Calculated properties

MgPt6Ga (P4/mmm, No. 123) was studied in HSE06 hybrid DFT (remark: without LO-TO splitting), where its maximum zone-center phonon frequency (no LO-TO splitting) equals 291 cm-1.
Within r2SCAN meta-GGA, SrPd2As2 (I4/mmm, No. 139) (on the lattice of SrCo2As2) (remark: without LO-TO splitting) is found to have a maximum zone-center phonon frequency (no LO-TO splitting) of 208 cm-1.